MgCu$_{2}$SiS$_{4}$ in No. 121, (001) face / r²SCAN+rVV10 (remark: may be polar) / surface energy γ: 1.56 J/m^2
K<sub>4</sub>ZnP<sub>2</sub> in R-3m, #166, (0001) facet / DFT (r2SCAN) / surface energy γ: 0.19 J/m^2
Cr2B in I4/mcm, (103) surface, no spin / DFT (r2SCAN) / surface energy γ: 3.93 J/m^2
8H-SiC, (21$\bar{3}$0) face / DFT (r2SCAN) / surface energy γ: 3.40 J/m^2 [experimental value: SiC (hexagonal, P63mc): mean surface energy 3 J/m²]
AlScMgO$_{4}$ in No. 160, (11$\bar{2}$3) face / DFT (r2SCAN) / surface energy γ: 1.69 J/m^2
chalcopyrite In$_{0.5}$Al$_{0.5}$As, (102) face / DFT (r2SCAN) / surface energy γ: 0.71 J/m^2
HoTl$_{9}$Te$_{6}$ in No. 87, (001) face / r²SCAN+rVV10 / surface energy γ: 0.29 J/m^2
K2NiF4-type Ca$_{2}$SiO$_{4}$ in No. 139, (114) face / DFT (r2SCAN) / surface energy γ: 1.11 J/m^2
Co$_{2}$Fe$_{7}$Lu$_{3}$ in No. 166, (10$\bar{1}$4) face / DFT (r2SCAN) / surface energy γ: 2.09 J/m^2
SrN$_{6}$ in No. 70, (113) face / DFT (r2SCAN) / surface energy γ: 0.31 J/m^2
Pd$_{3}$Sc$_{5}$ in No. 193, (10$\bar{1}$0) face / DFT (r2SCAN) / surface energy γ: 1.40 J/m^2
BeZrB in No. 187, (10$\bar{1}$1) face / DFT (r2SCAN) / surface energy γ: 2.50 J/m^2
monoclinic Gd$_{2}$O$_{3}$ in No. 12, (20$\bar{1}$) face / DFT (r2SCAN) / surface energy γ: 0.87 J/m^2
Ni3RhGe2 in Pmc21, (010) surface, no spin / DFT (r2SCAN) / surface energy γ: 1.79 J/m^2
CuTeSe in P213, (302) surface / RPBE (remark: perhaps lowered by a distortion) / surface energy γ: 0.04 J/m^2
Ga$_{6}$Fe$_{6}$Li in No. 71, (101) face / DFT (r2SCAN) / surface energy γ: 1.58 J/m^2
SnTi$_{12}$Sb$_{3}$ in No. 47, (122) face / DFT (r2SCAN) / surface energy γ: 1.59 J/m^2
Ti3Pd7 in C2/m, (201) surface / DFT (r2SCAN) / surface energy γ: 1.92 J/m^2
vysotskite (PdS) in P42/m, (121) surface / r²SCAN+rVV10 / surface energy γ: 1.10 J/m^2
Al$_{2}$Pd$_{5}$Si in No. 55, (031) face / DFT (LDA) / surface energy γ: 1.81 J/m^2
calcium ferrite-type In$_{2}$SrO$_{4}$, (101) face / DFT (r2SCAN) / surface energy γ: 1.37 J/m^2
ordered Ga$_{0.875}$Al$_{0.125}$P in No. 216, (331) face / DFT (r2SCAN) (remark: may be polar) / surface energy γ: 1.20 J/m^2
Mg4Al6O12Te in I-43m, (211) surface / DFT (r2SCAN) / surface energy γ: 1.60 J/m^2
PuNiC2 in Amm2, (111) surface / DFT (r2SCAN) / surface energy γ: 1.33 J/m^2
RuBe$_{8}$Cd$_{15}$O$_{24}$ in No. 1, (10$\bar{1}$) face / DFT (r2SCAN) / surface energy γ: 0.93 J/m^2
BiAgPd$_{2}$ in No. 225, (111) face / DFT (r2SCAN) / surface energy γ: 0.97 J/m^2
Rb2Pb2Te3 in I213, (100) surface / r²SCAN+rVV10 (remark: may be polar) / surface energy γ: 0.40 J/m^2
MnAs2O6 in P-31m, (10-11) surface / r²SCAN+rVV10 / surface energy γ: 1.15 J/m^2
Ga$_{3}$AsTeSe$_{2}$ in No. 8, (10$\bar{1}$) face / r²SCAN+rVV10 / surface energy γ: 0.61 J/m^2
GaCu$_{2}$Te$_{3}$ in No. 44, (010) face / DFT (r2SCAN) / surface energy γ: 0.38 J/m^2
CuNb$_{8}$Mo$_{3}$O$_{32}$ in No. 1, (01$\bar{2}$) face / DFT (r2SCAN) (remark: may be polar) / surface energy γ: 0.40 J/m^2
Rh$_{2}$CoO$_{4}$ in No. 227, (211) face / DFT (r2SCAN) (remark: may be polar) / surface energy γ: 1.74 J/m^2